{"compound": "tetragonal PbTiO3", "space_group": "P4mm", "system": "V substituting for Ti, 25% V", "method": "HSE06 hybrid DFT", "remark": "doubtful: differences from other cells or methods may come from unequal k-meshes, smearings or other settings", "largest local magnetic moment (spin contribution) [μB]": 0.773}
{"compound": "orthorhombic La4GeP2", "space_group": "Cmcm", "method": "DFT-LDA", "electronic density of states near the Fermi level (within about 0.4 eV) [states/eV per atom]": 0.679}